Calculations on the saddle point for the gas-phase Al(C2H5)3 + Si2H6 → AlH(C2H5)2 + CH3CH2SiH2SiH3 ligand-exchange reaction (singlet pathway) with ωB97X-D3(BJ) yield an interatomic distance R(Al-C) of the cleaving bond of 2.10 Å, an order of the breaking aluminum-carbon bond from Mayer analysis of 0.59, an interatomic distance R(Si-H) of the cleaving bond of 1.68 Å, an order of the breaking silicon-hydrogen bond from Mayer analysis of 0.45, a length of the forming Al–H bond of 1.67 Å and a Mayer bond order of the forming Al-H bond of 0.46.

With PBE0-D3(BJ), we obtain for gaseous Al(CH3CH(CH2)CH3)2(N(CH3)2) an Al-C bond length (central atom to ligand) of 1.973 Å, an Al-N bond length (central atom to ligand) of 1.783 Å, a net atomic charge of the central Al (IAO analysis) of 1.06 e and a net Bader charge on the Al center of 2.31 e.